Computed values

* triclinic C5H6N2O2S [No. 2]: r2SCAN+rVV10 stiffness coefficient c11 18.8 GPa, stiffness coefficient c12 11.2 GPa, stiffness coefficient c13 14.6 GPa, stiffness coefficient c22 19.3 GPa, stiffness coefficient c23 8.2 GPa, stiffness coefficient c33 37.5 GPa